Computed values

CdSTe4Zn4 (space group I-4, No. 82) / DFT-PBEsol / calculated minimum direct band gap: 1.120 eV